SrGa5 (11-20) (P6/mmm) (9.1 Å thick) was studied in r2SCAN, where its electron work function equals 3.4 eV.
The (110) surface of Ru4CuAl5 (P4/m) (9.3 Å film) was studied in vdW-DF2, where its electron work function equals 4.6 eV.
Within LDA, a 2D sheet of NbTi2Mo2S10 (Cm) (number of layers: 2) is found to have an electron work function of 6.4 eV.
The (100) surface of PdZrAs2 (P4/nmm) (7.7 Å film) was studied in r2SCAN+D3(BJ), where its electron work function equals 4.6 eV.
The (110) surface of Zr5C2N3 (I4/mmm) (9.2 Å film) was studied in SOGGA, where its electron work function equals 2.7 eV.
The (010) surface of V5Ge (Cmmm) (12.2 Å film) was studied in HSE06, where its electron work function equals 4.9 eV.
Within r2SCAN, the (11-20) surface of Ru5Rh (P-6m2) (6.7 Å film) is found to have an electron work function of 4.5 eV.
Within HSE06, Y2Sc2CSb2 (1 0 0) (I4/mmm) (4.4 Å thick) is found to have an electron work function of 3.3 eV.
Rh2B (0 0 1) (Pnnm) (9.4 Å thick) was studied in HSE06, where its electron work function equals 5.0 eV.
Within LDA, a neutral sulfur vacancy (V_S) (site 3 of 4) in a sheet of Hf2ZrS4Se2 (27-atom supercell) is found to have an electron work function of 5.2 eV.
Within LDA, iodine replacing chlorine (I_Cl) in a sheet of OsO2Cl2 (1 out of 8) (remark: doubtful) is found to have an electron work function of 7.1 eV.
Within HSE06, IrPdGe2 (1 0 0) (Pmn2_1) (7.3 Å thick) is found to have an electron work function of 4.7 eV.
Ta5Rh4Pt (1 0 1) (P4/mmm) (8.4 Å thick) was studied in HSE06 (remark: doubtful), where its electron work function equals 4.0 eV.
Within r2SCAN, MgRh4Se8 (0 0 1) (F-43m) (5.2 Å thick) is found to have an electron work function of 5.1 eV.
A film, in (001) orientation, of PtPd8Sn2 (approximately 12 Å thick, indexed in the ordered unit cell, with Au on the outermost Pd sites) was studied in HSE12s, where its electron work function equals 4.7 eV.
Within r2SCAN, the (110) surface of Mg3ScNi4 (P4/mmm) (8.7 Å film) is found to have an electron work function of 3.9 eV.
The (10-10) surface of Pt3Cu (R-3m) (4.7 Å film) was studied in r2SCAN, where its electron work function equals 5.7 eV.
The (001) surface of Nb6Mo5Pt (Immm) (20.3 Å film) was studied in HSE06, where its electron work function equals 4.6 eV.
Within SG4, the (001) surface of LaNiCu2 (P-1) (18.0 Å film) is found to have an electron work function of 3.7 eV.
Within N12, CoCrP2 (0 0 1) (P2_1/m) (17.3 Å thick) is found to have an electron work function of 5.0 eV.
Rb2MnI6 (1 1 1) (Fm-3m) (12.8 Å thick) was studied in PBEsol (remark: doubtful), where its electron work function equals 5.3 eV.
Within PBEsol, the (100) surface of Ni5Ga2Si (I4/mmm) (9.1 Å film) is found to have an electron work function of 4.8 eV.
Within r2SCAN, the (100) surface of UBiTe (P4/nmm) (4.3 Å film) is found to have an electron work function of 4.3 eV.
BaMgAg (1 0 0) (P4/nmm) (7.0 Å thick) was studied in PBEsol, where its electron work function equals 2.8 eV.
A (110) film of PtCuAl (about 8 Å thick, with Co for the outermost Cu) was studied in HSE06 (remark: doubtful), where its electron work function equals 4.4 eV.
Sc4ZrRh (1 1 0) (C2/m) (9.4 Å thick) was studied in vdW-DF-cx, where its electron work function equals 2.4 eV.
The (110) surface of Zr4Ta2C5 (C2/m) (9.3 Å film) was studied in BLYP, where its electron work function equals 2.5 eV.
Within r2SCAN+SOC, BaIrRhB2 (1 0 0) (I-4m2) (7.8 Å thick) is found to have an electron work function of 3.7 eV.
A film, in (101) orientation, of Ir3Si (roughly 11 Å in thickness, outermost Ir sites occupied by Pt) was studied in OFR2, where its electron work function equals 5.1 eV.
Within HSE06, the (10-10) surface of Ba2Ag3In6 (P-62m) (22.3 Å film) is found to have an electron work function of 3.0 eV.
Within LDA, Y2RuNi (1 1 0) (P4/mmm) (11.9 Å thick) is found to have an electron work function of 3.7 eV.
Within r2SCAN, the (10-10) surface of Sc4Pd2CuIn (R-3m) (4.1 Å film) is found to have an electron work function of 3.3 eV.